DFT results

LAK on r2SCAN geometries predicts that an O atom (bonded to 2 Ga and 1 Zn at 1.80 to 2.06 Å) in amorphous InGaZnO₄ (quenched, defect-free, sample ID 2) (remark: such values missed their lab check; a learned potential made the glass) has a ¹⁷O quadrupolar coupling constant C_Q of 5.24 MHz.